* bare Mo(110), band of the bend of CH bonded to two C and Ru (the 5th highest in wavenumber of 6 such; 2 modes per cell) at the reacting site after the step RuCp2 → Ru(C5H5)* + C5H5*, 1.1 nm² cell: r2SCAN+rVV10 (remark: such values missed their lab check in r2SCAN+rVV10; the product may have lower forms) lowest harmonic normal-mode frequency within the band 879 cm-1, harmonic wave number of the uppermost mode in the band 885 cm-1